Simulation summary

compound, space group, case, functional, theoretical VBM–CBM gap [eV]
Ba2SrMnS5O, #107, -, HSE06, 0.00
La2Y3 (0001), #166, 14.5 Å thin film, HSE06, 0.00